product complex of the vapor-phase ligand exchange Cu(C5H7O2)2 + BCl3 → Cu(C5H7O2)Cl + BCl2OC(CH3)(CHC(CH3)(O)), doublet; acac: acetylacetonate by PW6B95-D3(BJ)//ωB97X-D3(BJ) (remark: not checked against measurements) -> relative enthalpy at 298 K (vs. separated reactants) -131.9 kJ mol⁻¹
the reactant complex of the gas-phase ligand exchange Ir(EtCp)(CO)2 + AlCl3 → IrCl(CO)2 + Al(EtCp)Cl2, singlet by PW6B95-D3(BJ)//ωB97X-D3(BJ) (remark: not checked against measurements) -> relative enthalpy at 298 K (vs. separated reactants) -133.8 kJ mol⁻¹
post-reactive complex in the gas-phase abstraction reaction of Ti(CH3)Cl3 with SiH3 to give Ti(CH3)Cl2 and SiH3Cl, in the doublet electronic state by r2SCAN-D4//ωB97X-D3(BJ) (remark: not checked against measurements) -> relative enthalpy at 298 K (vs. separated reactants) -41.1 kJ mol⁻¹
reactant complex (RC) of the protolysis Hf(CH3O)2Cl2(g) + CH3OH(g) → Hf(CH3O)3Cl(g) + HCl(g), spin multiplicity 1 by PBE0-D3(BJ)//ωB97X-D3(BJ) (remark: not checked against measurements) -> relative enthalpy at 298 K (vs. separated reactants) -64.8 kJ mol⁻¹